Computed values

| Crystal | Space group | Case | Method | Remark | Specific surface energy [J/m²] |
|---|---|---|---|---|---|
| RbAg3Te2(110) | C2/m, monoclinic | 4.3 Å thick film | PET-OMat-S (machine-learned potential) | - | 0.19 |
| SrAg2SbAs | P4/nmm | (100) surface, 6.9 Å film | r2SCAN+SOC | doubtful: it includes the strain energy of another functional's geometry | 0.61 |
| BaMn2C2(101) | I4/mmm, tetragonal | 10.2 Å thick film | SevenNet-0 (machine-learned potential) | - | 0.98 |
| Bi3InSe6(010) | P21/m, monoclinic | 6.2 Å thick film | N12 | doubtful: it includes the strain energy of another functional's geometry | 0.16 |
| TiIrCoGe(100) | I-4m2, tetragonal | 5.8 Å thick film | vdW-DF-cx | doubtful: it includes the strain energy of another functional's geometry | 2.69 |
| Sc5IrIn4(110) | P4/mmm, tetragonal | 4.5 Å thick film | DFT (PBEsol) | - | 1.16 |
| Pt8PdAl2 | C2/m | (001) surface, 17.8 Å film | vdW-DF3-opt2 | doubtful: it includes the strain energy of another functional's geometry | 2.12 |
| Ir3InAl2(110) | P4/mmm, tetragonal | 10.5 Å thick film | HSE06 hybrid DFT | doubtful: it includes the strain energy of another functional's geometry | 2.12 |
| alpha-quartz GeO2 | P3121 | (10-11) surface, 13.8 Å film | DFT (PBEsol) | - | 1.36 |
| ZrAg2In(110) | Fm-3m, cubic | 4.7 Å thick film | r2SCAN+SOC | - | 1.10 |
| NbIr2(001) | I41/amd, tetragonal | 6.0 Å thick film | LDA (VWN) | doubtful: it includes the strain energy of another functional's geometry | 3.38 |
| LaCuIn2(100) | Cmcm, orthorhombic | 9.0 Å thick film | PET-OMat-S (machine-learned potential) | - | 0.84 |
| HfIrSn | F-43m | (110) surface, 6.7 Å film | PET-OMat-S (machine-learned potential) | - | 1.35 |
| Zr3In(0001) | P63/mmc, hexagonal | 10.3 Å thick film | r2SCAN meta-GGA | - | 1.65 |
| EuGa4(100) | I4/mmm, tetragonal | 4.3 Å thick film | r2SCAN meta-GGA | - | 0.85 |
| CaYAgS3(100) | P21/m, monoclinic | 14.6 Å thick film | DFT-LDA | doubtful: it includes the strain energy of another functional's geometry | 1.02 |
| AgCu(001) | P21/m, monoclinic | 6.0 Å thick film | PET-OMat-S (machine-learned potential) | - | 1.08 |
| orthorhombic antiperovskite Sr3SiO(100) | - | 14.1 Å thick film | HSE06 hybrid DFT | - | 0.60 |
| GaBiTe2 | R-3m | (10-10) surface, 7.6 Å film | DFT (PBEsol) | - | 0.40 |
| Y4ZnC2Bi(11-20) | P-6m2, hexagonal | 7.2 Å thick film | r2SCAN meta-GGA | - | 0.88 |
| YPdNiIn | F-43m | (110) surface, 9.3 Å film | HSEsol+SOC | doubtful: it includes the strain energy of another functional's geometry | 1.15 |
| Nb2PtGa3(10-10) | P63/mmc, hexagonal | 13.4 Å thick film | HSE06 hybrid DFT | doubtful: it includes the strain energy of another functional's geometry | 1.78 |
| ordered TlBr0.8I0.2(100) | C2/m, monoclinic | 13.5 Å thick film | MACE-MPA-0 (machine-learned potential) | - | 0.16 |
| HfN | P63/mmc | (10-10) surface, 8.1 Å film | HSE06 hybrid DFT | doubtful: it includes the strain energy of another functional's geometry | 2.16 |
| chalcopyrite ZnGeN2(110) | - | 4.8 Å thick film | WC | doubtful: it includes the strain energy of another functional's geometry | 1.88 |
| BaNiCu2 | R-3m | (11-20) surface, 4.2 Å film | HISS | doubtful: it includes the strain energy of another functional's geometry | 0.85 |
| RbLi2F3(100) | Immm, orthorhombic | 3.8 Å thick film | SevenNet-l3i5 (machine-learned potential) | - | 0.36 |
| HfZrCu6 | R-3 | (11-20) surface, 7.4 Å film | r2SCAN+D3(BJ)-ATM | doubtful: it includes the strain energy of another functional's geometry | 2.09 |
| Ti3Mo2Pt(010) | Cmmm, orthorhombic | 6.6 Å thick film | MACE-MPA-0 (machine-learned potential) | - | 1.94 |
| TiIr4Al5(110) | P4/mmm, tetragonal | 8.3 Å thick film | HSE06 hybrid DFT | doubtful: it includes the strain energy of another functional's geometry | 2.24 |
| FrPbCO3F(11-20) | P-6m2, hexagonal | 13.5 Å thick film | DFT-LDA | doubtful: it includes the strain energy of another functional's geometry | 0.38 |
| AgCu7(110) | P4/mmm, tetragonal | 9.2 Å thick film | DFT-LDA | doubtful: it includes the strain energy of another functional's geometry | 1.98 |